Calculated properties

At the LDA level, a bismuth-for-antimony substitution in La4Sb3 (space group I-43d, cubic) (substituted fraction x = 1/12) shows a D(E) averaged from about 0.4 eV below to about 0.4 eV above E_F of 0.855 states/eV per atom.
At the PBEsol level, a (010) slab of MoAg (space group P21/m, monoclinic) (t_film = 8.2 Å) shows a mean nearest-neighbour (NN) spacing of 2.505 angstrom, a distance between the top and bottom atomic planes of the slab of 6.389 angstrom and a separation of the closest pair of atoms of 2.315 angstrom.
At the PET-OMAD-S (machine-learned potential) level, a (100) slab of ordered NbAs0.5P0.5 (space group Pmm2, orthorhombic) (t_film = 5.1 Å) shows a surface energy of 2.47 J m⁻².
At the PBEsol level, Au (space group Fm-3m) (remark: doubtful) shows a D(E) averaged from about 0.4 eV below to about 0.4 eV above E_F of 0.349 states/eV per atom.